{"compound": "BaPdHgGa", "space_group": "R3m, #160", "method": "HSE", "B0 [GPa]": 48}
{"compound": "CrWN₂", "space_group": "Pmm2, #25", "method": "PET-OMAD-S (machine-learned potential)", "B0 [GPa]": 341}